We ran the study of adsorption in HSE06+D4 (starting from r2SCAN's structures) on the (210) surface plane of Ta2Ge in Pnma and found that its adsorption energy of O by HSE06+D4 is -2.54 eV.
When the (11-20) surface plane of Ag3AsSe3 in R3c is calculated with the study of adsorption in HSE06+D4 (starting from r2SCAN+rVV10's structures), the adsorption energy of O by HSE06+D4 is 1.97 eV, the adsorption energy of S by HSE06+D4 is 0.38 eV and the adsorption energy of O less that of S by HSE06+D4 is 1.588 eV.
We ran the study of adsorption in HSE06+D4 (starting from r2SCAN's structures) on the (110) surface of chalcopyrite LiInTe2 in I-42d and found that its adsorption energy of O by HSE06+D4 is 1.45 eV.
When the (100) surface of Cu2BeSiTe4 in I-4 is calculated with the study of adsorption in HSE06+D4 (starting from r2SCAN+rVV10's structures), the adsorption energy of O by HSE06+D4 is -1.03 eV, the adsorption energy of S by HSE06+D4 is -1.80 eV and the adsorption energy of O less that of S by HSE06+D4 is 0.767 eV.